Simulation summary

Task: estimate the HSE06 on r²SCAN geometries result for an O atom (bonded to 2 Ga and 1 Zn at 1.83 to 1.96 Å) in amorphous Ga-Zn mixed oxide with a molar Ga-to-Zn ratio of 1:5 (defect-free, melt-quenched sample 4) (remark: such values missed their lab check; a learned potential made the glass).
Answer: ¹⁷O quadrupolar coupling constant C_Q 5.15 MHz

Task: estimate the r²SCAN+rVV10 result for wurtzite Zn0.67Mg0.33O(0001) sandwiched between short-circuited Ti(0001) electrodes (8 cation planes thick, ordered alloy, zigzag chains of the rarer cation, strained hcp Ti (film lattice), single domain, planes indexed from the interface at the tail of the polarization arrow) (remark: not checked against measurements; an electrode reconstructed; an interface reacted).
Answer: out-of-plane polar cation–anion displacement in cation layer 7 0.67 Å and out-of-plane polar cation–anion displacement in cation layer 8 -2.55 Å

Q: What does HSE06 on r²SCAN geometries give for an O atom (bonded to 3 In and 1 Zn; 3.34 Å from the defect) at interstitial H (charge -1; as a hydroxyl; nearest metals Zn at 2.4 Å, Zn at 2.4 Å, In at 2.6 Å, In at 2.7 Å and Zn at 2.7 Å) in amorphous In-Zn oxide (In:Zn = 1:2) (remark: such values missed their lab check; a learned potential made the glass; it may ionize in a larger cell; metals trap two of the electrons, and in HSE06 such forms are almost never as stable as charge +1; includes a lasting rearrangement of the glass)?
A: The ¹⁷O quadrupolar coupling constant C_Q is 2.37 MHz.

Q: What does HSE06 on r²SCAN geometries give for an O atom (bonded to 3 In and 1 Ga at 1.97 to 2.29 Å) in amorphous In-Ga mixed oxide with a molar In-to-Ga ratio of 3:1 (defect-free, melt-quenched sample 7) (remark: such values missed their lab check; a learned potential made the glass)?
A: The ¹⁷O quadrupolar coupling constant C_Q is 2.83 MHz.